First-principles data

compound	space group	system	experiment	theory	CBM depth below vacuum [eV]
scheelite-type lead tungstate(001)	-	8.9 Å film	-	DFT-PBEsol	4.03
silica(110)	C222$_{1}$	4.4 Å film	SiO2 (amorphous): electron affinity = 0.9 eV (300 K, approximate)	HSE06@PBE	2.27
InAlS3	P63/mmc	(10-10) surface, 6.8 Å film	-	DFT-PBEsol	4.78
ordered SrHf$_{0.5}$Ti$_{0.5}$O$_{3}$(100)	I4/m	11.2 Å film	-	DFT-PBEsol	3.17
wurtzite zinc selenide(10-10)	-	6.9 Å film	ZnSe (cubic, F-43m): electron affinity = 4.09 eV	HSE06@PBE	3.48
chalcopyrite BeSiAs$_{2}$(110)	I-42d	11.3 Å film	-	DFT-PBEsol	4.83
HfPt$_{2}$S$_{6}$	P-31m	sheet, 1 layer	-	PBE+D3(BJ)	4.64
AlB$_{2}$P$_{2}$As(11-20)	P3m1	7.0 Å film	-	r2SCAN+D3(BJ)	4.59
monoclinic GaAlO$_{3}$(100)	-	17.5 Å film	-	DFT-PBEsol	3.70
Nb$_{2}$Se$_{3}$(010)	P2$_{1}$/m	5.2 Å film	-	DFT (r2SCAN)	4.45
PbSnTe$_{2}$(11-20)	R-3m	8.9 Å film	-	DFT (LDA)	4.20
corundum-type gallium oxide(0001)	-	9.0 Å film	Ga2O3 (β): electron affinity = 4 eV (bulk)	DFT-PBEsol	4.01